We ran HISS on osmium replacing zirconium in monoclinic zirconia [P21/c, No. 14] (total spin moment of 1 μB in the +3 charge state and 2 μB in the +2 charge state) (remark: such values missed their lab check) and found that its lattice relaxation energy in charge state +3, starting from the relaxed structure of charge state +2 is 0.93 eV, its Huang–Rhys S of the final charge state +3 after a vertical transition at the geometry of charge state +2 is 20, its effective mode energy in charge state +3, one-dimensional +3/+2 configuration coordinate is 39 meV, its lattice relaxation energy in charge state +2, starting from the relaxed structure of charge state +3 is 1.01 eV, its Huang–Rhys S of the final charge state +2 after a vertical transition at the geometry of charge state +3 is 22 and its effective mode energy in charge state +2, one-dimensional +3/+2 configuration coordinate is 39 meV. We ran r2SCAN+rVV10 on the reaction Si-O + HF → Si-F + H-O of one molecule with one Si-O bond in amorphous SiOCN with 11 at.% H (Si40O40N18C10H14 model) (reaction product at one 1.63 Å bond chosen for a low-energy saddle point, where the attacked Si had 4 O neighbours and the leaving O had 2 Si, its other bond lying at 144° to this one) (remark: the glass is a bond-switching model) and found that its Si···O separation of the attacked centre and the leaving atom is 2.85 Å, its Si–F_mol distance at the attacked Si is 1.59 Å, its distance between the F of the molecule and the transferred H is 2.59 Å and its O(leaving)–H(transferred) distance is 0.97 Å. When a Ga atom (bonded to 4 O at 1.83 to 1.91 Å) in amorphous In-Ga-Zn oxide (In:Ga:Zn = 1:3:2) (defect-free, quenched sample 4) is calculated with r2SCAN with semicore states (remark: such values missed their lab check; a learned potential made the glass), the C_Q(⁷¹Ga) is -10.2 MHz. When nitrogen replacing oxygen in cassiterite (tin dioxide) (charge -1, atom: O with 3 Sn at 2.01 to 2.10 Å, 2.7 Å from the defect) is calculated with r2SCAN ΔSCF (remark: such values missed their lab check), the O 1s binding energy shift with respect to the pristine bulk is -0.76 eV, the initial-state term of ΔEB(O 1s) (defective minus perfect crystal) is -0.73 eV and the final-state contribution to the O 1s core-level shift relative to the perfect crystal is -0.03 eV. We ran rev-vdW-DF2//r2SCAN+rVV10 on the reaction benzotriazole → C6H5N3* (with its ring open) on clean (100)-oriented TiN surface (surface cell area 1.16 nm²) (remark: not checked against measurements) and found that its reaction energy with the products still adsorbed, referenced to the separated reactants is -1.67 eV. When TaF5 + SiH2Cl2 → Ta(SiHCl2)F4 + HF (silylation, gas phase) is calculated with PW6B95-D3(BJ)//ωB97X-D3(BJ) (remark: not checked against measurements; the saddle lies below the separated products), the ΔH‡(298 K) relative to separated reactants on the singlet surface is 163.1 kJ/mol. When an O atom (bonded to 2 In and 2 Zn; 3.13 Å from the defect) at an O vacancy (charge 0; the missing O was bonded to 1 In and 3 Zn; nearest metals Zn at 1.7 Å, Zn at 1.9 Å, In at 2.2 Å, Zn at 2.4 Å and Zn at 3.1 Å) in amorphous ternary oxide containing indium and zinc in a mole ratio of 1 to 3 is calculated with LAK on r2SCAN geometries (remark: such values missed their lab check; a learned potential made the glass; it may ionize in a larger cell; the sign means little, as η is near 1), the ¹⁷O quadrupole coupling C_Q (eQV_zz/h) is -3.06 MHz. When the gas-phase reaction SiMe4 + H2S → SiMe3(SH) + CH4 is calculated with PBE0-D3(BJ), the magnitude of the imaginary vibrational frequency at the first-order saddle point is 613 cm^-1, the breaking S-H bond length in the transition state is 1.872 Å, the breaking Si-C bond length in the transition state is 2.225 Å, the forming C-H bond length in the transition state is 1.253 Å and the forming Si-S bond length in the transition state is 2.729 Å. When Pt5/MoS2 monolayer, freestanding, with 1 in 16 top S atoms vacant (lowest-energy isomer identified, without surface reaction) is calculated with r2SCAN+rVV10 (remark: this method missed its lab check), the E_f/atom, referenced to the bulk metal is 1.44 eV and the Eb/n relative to isolated gas-phase atoms (positive = bound) is 4.67 eV. We ran r2SCAN+rVV10 on one H2O molecule on free-standing monolayer h-BN with a triangular nine-atom hole (six B and three N) whose 9 rim atoms each carry one H (in its physisorption well on the way out) and found that its shortest distance from the molecule's H to the sheet's H is 2.04 Å, its shortest H(molecule)–B(sheet) distance is 2.66 Å, its longest O-H bond length in the molecule is 0.972 Å, its max. atomic displacement (sheet) is 0.17 Å and its net spin moment is 0.00 μ_B. When a carbon–nitrogen defect pair (C_{O}–N_{O}) in α-alumina (charge 0, spin 1/2, about C1 symmetry, nucleus: C with 1 N at 1.54 Å and 3 Al at 1.94 to 2.04 Å, part of the defect and with the most spin) is calculated with PBEsol on HSE06 geometries, the A_iso(¹³C) is 41.1 MHz, the anisotropic ¹³C HFC A_aniso (A∥ = A_iso + 2A_aniso) is 56.3 MHz and the Voronoi spin population of the atom is 0.577 electrons. We ran LDA on r2SCAN+rVV10 geometries on substitutional Zr_Ti at the 180° domain boundary on (100) in tetragonal BaTiO3 (a and b locked to those of SrTiO3, defect with q = 0 at (0.5, 0.5, 0.5) (non-polar parent cell, fractional), A_wall = 65 Å² per defect) (remark: not checked against measurements) and found that its energy of attraction between the defect and the domain wall (negative if they repel) is 0.027 eV and its absolute energy difference between the two domains is 0.000 eV. When SiBr4/(2×2)-O/Ir(111) with a quarter monolayer of fcc-site O (coverage 0.98 per nm², reacted: split into SiBr2 (on Ir and O) and 2 × Br (on Ir), 2 Br-Si bonds opened) is calculated with r2SCAN+rVV10 (remark: not checked against measurements; other products may be lower), the reaction energy for chemisorption from the gas, with reaction at the surface (negative = exothermic) is -3.26 eV. We ran DD-RSH-CAM on cerium replacing yttrium in C-type yttrium oxide (lattice site of multiplicity 8 and Wyckoff letter a, bonded to 6 O, bond lengths averaging 2.28 Å) (remark: not checked against measurements) and found that its zero-phonon line for hole capture in charge state 0 is 4.14 eV, its Franck–Condon relaxation energy on hole trapping by the 0 charge state is 1.44 eV, its average phonon energy for hole capture in charge state 0 is 66 meV, its lower bound on the Huang–Rhys factor S for hole capture in charge state 0 is 21.7, its classical activation barrier to radiationless hole capture at a centre of charge 0 is 1.27 eV and its emission peak energy for radiative hole capture in charge state 0 is 2.70 eV. We ran PBEsol + non-self-consistent spin-orbit coupling on rescaled r2SCAN geometries on a free-standing 3.02 nm thick (0001) film of MoP [P-6m2] (19 atomic layers, both faces P-terminated) and found that its electronic density of states at the Fermi energy, N(EF) is 0.464 states/(eV atom). When a shorted MIM capacitor with a wurtzite Al0.67Sc0.33N(0001) dielectric and Pt(111) electrodes (8 cation planes thick, ordered alloy with zigzag chains of the rarer cation, fcc Pt strained to fit the film, single domain, with 1 N added for each outermost cation at its top interface, polarized away from the top interface, at the interface that the polarization points away from) is calculated with r2SCAN+rVV10 (remark: not checked against measurements; an interface reacted), the areal density of N-N bonds is 7.2 per nm², the shortest length of N-N bonds is 1.18 Å and the mean length of N-N bonds is 1.19 Å. When N in place of O in a stack of (001) monoclinic HfO2 between (001) Ti3AlC electrodes (within the monoclinic HfO2 layer, d = 4.6 Å from the electrode's outermost plane, interface 1, 3 Hf neighbours, 7.5×10¹³ cm^-2) is calculated with DFT-r2SCAN (remark: one site in one model), the q at EF of the electrode is -1 e, the defect-to-electrode electron transfer (Bader charge analysis) is -0.24, the Bader charge of the N atom is -1.76 e and the d_min of the N atom (bond to Hf) is 2.07 Å. We ran HSE06-D3(BJ)//r2SCAN+rVV10 with a ωB97M-V cluster correction on the etch step (*O)SiF3 + H2(g) → *OH + SiHF3(g) (H2 breaking the last Si-O back bond; once the site has reacted with 2 HF) on α-cristobalite SiO2(101) with 4.9 single silanols per nm² (1.63 nm² cell) (remark: r2SCAN+rVV10 missed its lab check on barriers) and found that its forward barrier from the adsorbed state is 2.42 eV, its ΔETS vs. isolated reactants is 2.34 eV, its ΔE‡_rev (adsorbed products → TS) is 1.39 eV and its effective activation energy Ea,eff (largest rise from any state to any subsequent state, desorption included) is 2.42 eV. We ran RPBE//rev-vdW-DF2 on CHCHC bound to the Si-terminated (210) face of HfSi (unit cell with b < c < a) (remark: the same calculation in rev-vdW-DF2 missed its lab check) and found that its formation energy w.r.t. CH4(g) + H2(g) is 4.37 eV. When polar orthorhombic (Pca21) Hf0.5Zr0.5O2 with Lu on 6.25% of the cation sites and compensating vacancies on 1.56% of the O sites ((111) film with εxx = εyy = +2% in the film plane, one quasirandom Hf15Zr15Lu2O63 supercell, monodomain, index 1 for the long axis, index 3 for the polarization direction relative to fluorite) is calculated with DFT (LDA) (remark: not checked against measurements), the elastic tensor component C11 is 345 GPa, the elastic tensor component C22 is 381 GPa, the elastic tensor component C33 is 378 GPa, the elastic tensor component C23 is 124 GPa, the elastic tensor component C13 is 107 GPa and the elastic tensor component C12 is 134 GPa. When MgO [Fm-3m] (in shear on (111) along [-1-12], other stresses relaxed) is calculated with DFT-r2SCAN, the strain energy at 1.4% shear strain is 0.7 meV/atom, the strain energy at 3.5% shear strain is 4.3 meV/atom, the strain energy at 7% shear strain is 16.5 meV/atom, the strain energy at 10.5% shear strain is 35.5 meV/atom and the strain energy at 14% shear strain is 60.1 meV/atom. When the reaction Si-O + H2O → Si-OH + H-O of one molecule with one Si-O bond in organosilicate glass (SiCOH) with one methyl group to each Si (modelled as Si22C22O33H66) (at one 1.62 Å bond picked as typical, with the attacked Si bonded to 3 O and 1 C, and the leaving O to 2 Si at an angle of 168° to the bond) is calculated with PBE0-D3(BJ) on r2SCAN+rVV10 geometries (remark: barely checked against measurements; the glass is a bond-switching model; probably about 0.2 eV too low, to judge by coupled cluster on molecules), the TS energy (relative to the isolated molecule and bare glass) is 1.29 eV and the barrier to reaction from the molecule's energetically most favourable state beside the bond is 1.43 eV. When one added water molecule (whole or as two hydroxyls) in amorphous In-Ga-Zn oxide (In:Ga:Zn = 1:1:4) (at a site beside a void where it rests at charge 0 as two hydroxyls, with O bonded to Zn at 2.06 Å, Zn at 2.07 Å, Zn at 2.14 Å, and O bonded to Ga at 2.02 Å, Zn at 2.03 Å, Zn at 2.24 Å, Fermi level at the conduction band minimum, against water vapour) is calculated with DFT-HSE06 (remark: a learned potential made the glass; not checked against measurements, and a related check on crystals missed; without dispersion; one site in one model), the energy required to form the defect in charge state 0 is -0.93 eV. When the transition state in the aqueous oxidation of the Si-Si bond of SiH3-SiH3 (a cluster model of silicon) by peracetic acid with HF (3 further explicit waters, etchant at 1 mol/L, its parts already together, one-step oxidation; at this point: 2 Si-O bonds form, Si-Si breaks, O-O breaks and 4 H transfers) is calculated with B3LYP-D4/C-PCM, the length of the Si–Si bond to the leaving group is 2.428 Å, the unsigned wavenumber of the imaginary mode is 515 cm^-1, the internuclear distance of the nascent Si–O bond is 1.861 Å and the angle between the incoming and leaving groups at the reaction center is 74 °. We ran LC-ωPBE-D3(BJ)/SMD//B3LYP-D4 on the aqueous cleavage of the Si-N bond of SiF3-N(SiH3)2 (a cluster model of silicon nitride) by water (helped by F⁻) (3 further explicit waters, etchant at 1 mol/L, an alternative to the lowest path found, associative path) (remark: this method missed its lab check; ωB97M-V's Si-N barriers are far below those from measured etch rates) and found that its ΔG‡ at 25 °C (maximum rise in G from the reactants or any prior minimum) is 74.7 kJ/mol. When an In atom (neighbours O at 2.11, 2.14, 2.15, 2.22, 2.31 and 2.44 Å; nearest metal Ga at 3.03 Å; 2.78 Å from the defect) at interstitial H (charge +1; as a hydroxyl; nearest metals In at 2.6 Å, In at 2.7 Å, In at 2.8 Å, Ga at 2.8 Å and In at 2.9 Å) in amorphous indium gallium zinc oxide with an atomic ratio of In:Ga:Zn = 3:1:2 is calculated with HSE06 on r2SCAN geometries (remark: such values missed their lab check, which had only other elements; a learned potential made the glass), the C_Q(¹¹⁵In) is -251 MHz and the electric-field-gradient (EFG) asymmetry η is 0.17. When wurtzite AlN co-doped with Zn (25% of cation sites) and Ti (25% of cation sites) (stress-free, one Al24Zn12Ti12N48 SQS, homogeneous ferroelectric reversal along the path through the layered-hexagonal nonpolar reference) is calculated with HSE06 on r2SCAN+rVV10 geometries, the calculated energy gap (at the transition state) is 1.58 eV. When the surface reaction hfac(ads) + NH3(ads) → Hhfac(ads) + NH2(ads) on Rh(211) (Hhfac: hexafluoroacetylacetone (enol), hfac: hexafluoroacetylacetonate) is calculated with harmonic transition-state theory on r2SCAN+rVV10//rev-vdW-DF2 (remark: the same calculation in rev-vdW-DF2 missed its lab check on barriers; the slab's lower magnetic state isn't used), the log10 of the site-normalized backward rate constant in s⁻¹ at unit coverages, 300 °C is 3.9. When an adatom of S on the Se face on free-standing monolayer WSSe (Janus 2H) is calculated with dielectric-dependent range-separated hybrid r2SCAN (remark: the same atoms are lower as another defect; such values missed their lab check), the trap level Et − Ev (0/−) is 2.66 eV, the trap depth Ec − Et (0/−) is 0.11 eV and the ε(0/-1) − E_vac is -3.46 eV. We ran RPBE on rescaled rev-vdW-DF2 geometries on the Ga_Mo defect 3.0 Å below the Mo(100) surface (remark: the same calculation in rev-vdW-DF2 missed its lab check on pure metals) and found that its substitution energy of Ga for Mo (Ga referenced to gas-phase GaH3 minus 3/2 H2, Mo to solid Mo) is -1.31 eV. We ran scalar-relativistic MP2 on a free pair of neutral hydrogen and rhenium atoms (lowest state found, E(AB) − E(A) − E(B)) (remark: not checked against measurements; lacks spin-orbit coupling, which matters here) and found that its pair potential V(r) at r = 1 Å is 7.437 eV, its pair potential V(r) at r = 1.1 Å is 3.415 eV, its pair potential V(r) at r = 1.2 Å is 0.938 eV, its pair potential V(r) at r = 1.3 Å is -0.514 eV and its pair potential V(r) at r = 1.4 Å is -1.262 eV. We ran ωB97M-V//ωB97X-D3(BJ) on the gas-phase dissociative electron attachment e⁻ + GeCl4(NHMe2) → GeCl3(NHMe2)⁻ (as loosely held pieces) + Cl (remark: not checked against measurements) and found that its thermodynamic energy threshold E_thr at 0 K is -0.10 eV.